crystal & symmetry & case & theory & result \\
\hline
Ba$_4$Mg$_3$ & Cmmm & point defect Al$_{\mathrm{Mg}}$, substitution level 1/12 & PBEsol & electronic DOS in a window of about ±0.4 eV centered on the Fermi energy 1.262 states/eV per atom \\
Ti3Ge & Pm-3n & - & HSE06 & electronic DOS in a window of about ±0.4 eV centered on the Fermi energy 1.080 states/eV per atom \\
Sr$_5$RhAg$_2$ & P-1 & point defect Pt$_{\mathrm{Rh}}$, substitution level 1/4 & LDA & electronic DOS in a window of about ±0.4 eV centered on the Fermi energy 0.585 states/eV per atom \\
CaCoCuGe$_2$ & I-4m2 & - & vdW-DF-cx & electronic DOS in a window of about ±0.4 eV centered on the Fermi energy 0.686 states/eV per atom; spin polarisation near the Fermi level -9.56 %; highest spin magnetic moment among all atomic sites 0.348 Bohr magnetons \\
Ta$_3$As & P1 & point defect As$_{\mathrm{i}}^{×}$, 32-atom simulation cell & r²SCAN & electronic DOS in a window of about ±0.4 eV centered on the Fermi energy 0.514 states/eV per atom \\
Sr$_2$Rh$_3$PtGa$_4$ & P-4m2 & point defect Sn$_{\mathrm{Ga}}$ (site 2 of 3), substitution level 1/16 & r²SCAN & electronic DOS in a window of about ±0.4 eV centered on the Fermi energy 0.397 states/eV per atom \\
Y$_2$Sc$_2$O & P4/mmm & point defect Lu$_{\mathrm{Sc}}$ (12-fold site), substitution level 1/12 & r2SCAN+SOC & electronic DOS in a window of about ±0.4 eV centered on the Fermi energy 1.048 states/eV per atom \\
Ta$_4$N$_5$ & I4/m & point defect P$_{\mathrm{N}}$ (4-fold site), substitution level 1/20 & optPBE-vdW & electronic DOS in a window of about ±0.4 eV centered on the Fermi energy 0.245 states/eV per atom \\
Ag$_2$Zn$_5$Al & I4/mmm & - & HSE12s & electronic DOS in a window of about ±0.4 eV centered on the Fermi energy 0.248 states/eV per atom \\
AuIn2 & Fm-3m & Ti substituting for In, 12.5% Ti & r2SCAN+SOC & electronic DOS in a window of about ±0.4 eV centered on the Fermi energy 0.449 states/eV per atom; total spin moment per cell 0.840 Bohr magnetons; highest spin magnetic moment among all atomic sites 0.671 Bohr magnetons; max. abs. orbital moment on a single atom 0.044 Bohr magnetons \\
α-Ti$_3$AlC$_2$ & - & point defect S$_{\mathrm{C}}$, substitution level 1/16 & PBEsol & electronic DOS in a window of about ±0.4 eV centered on the Fermi energy 0.345 states/eV per atom \\
Li3LaAu4 & C2/m & - & optPBE-vdW & electronic DOS in a window of about ±0.4 eV centered on the Fermi energy 0.378 states/eV per atom \\
Pd$_2$AgSn & Fm-3m & point defect Ni$_{\mathrm{Pd}}$, with 6.25% nickel & MS-PBEl & electronic DOS in a window of about ±0.4 eV centered on the Fermi energy 0.378 states/eV per atom \\
LaSnBi$_2$ & P4/mmm & point defect Sn$_{\mathrm{i}}^{×}$, 32-atom simulation cell & r²SCAN & electronic DOS in a window of about ±0.4 eV centered on the Fermi energy 0.495 states/eV per atom \\
FePd$_2$Ni$_5$ & I4/mmm & point defect V$_{\mathrm{Pd}}^{×}$, 32-atom simulation cell & r²SCAN & electronic DOS in a window of about ±0.4 eV centered on the Fermi energy 0.794 states/eV per atom; spin polarisation near the Fermi level -61.76 %; total spin moment per cell 28.69 Bohr magnetons; highest spin magnetic moment among all atomic sites 3.212 Bohr magnetons \\
Pd$_{13}$In$_3$ & Amm2 & - & r2SCAN+D3(BJ) & electronic DOS in a window of about ±0.4 eV centered on the Fermi energy 0.755 states/eV per atom \\
MgIrP & Pnma & point defect H$_{\mathrm{i}}^{×}$, 24-atom simulation cell & r2SCAN-L & electronic DOS in a window of about ±0.4 eV centered on the Fermi energy 0.345 states/eV per atom \\
ZrCuGeAs & P4/nmm & point defect Si$_{\mathrm{Ge}}$, with 25% silicon & HSE06 & electronic DOS in a window of about ±0.4 eV centered on the Fermi energy 0.160 states/eV per atom \\
FeCoSi & P-62m & point defect Ru$_{\mathrm{Co}}$, substitution level 1/9 & r2SCAN+rVV10 & electronic DOS in a window of about ±0.4 eV centered on the Fermi energy 0.528 states/eV per atom; spin polarisation near the Fermi level -57.18 %; total spin moment per cell 28.61 Bohr magnetons; highest spin magnetic moment among all atomic sites 2.811 Bohr magnetons \\
MoNi$_7$ & Fm-3m & - & rVV10 & electronic DOS in a window of about ±0.4 eV centered on the Fermi energy 1.492 states/eV per atom; spin polarisation near the Fermi level -17.94 %; highest spin magnetic moment among all atomic sites 0.685 Bohr magnetons \\
Hf$_2$ZrNi$_4$Ge$_2$Si$_2$ & Imm2 & - & PBEsol & electronic DOS in a window of about ±0.4 eV centered on the Fermi energy 0.386 states/eV per atom; modulus of rigidity (Hill average) 109.5 GPa; Hill Young's modulus E$_H$ 273.1 GPa; highest zone-center phonon frequency of the computed cell 411.5 cm^-1; mixing energy relative to Zr$_3$Ni$_4$Ge$_2$Si$_2$ and Hf$_3$Ni$_4$Ge$_2$Si$_2$ in the Immm structure 6.068 meV atom⁻¹; Hill-averaged Poisson ratio 0.248 \\
Fe$_{13}$Ge$_3$ & Pm-3m & - & HSE06 & electronic DOS in a window of about ±0.4 eV centered on the Fermi energy 0.338 states/eV per atom; spin polarisation near the Fermi level -31.36 %; highest spin magnetic moment among all atomic sites 3.116 Bohr magnetons \\
ScHfAg & Pnma & - & r2SCAN+SOC & electronic DOS in a window of about ±0.4 eV centered on the Fermi energy 1.007 states/eV per atom \\
CaPd2SiP & I4mm & - & TM & electronic DOS in a window of about ±0.4 eV centered on the Fermi energy 0.436 states/eV per atom \\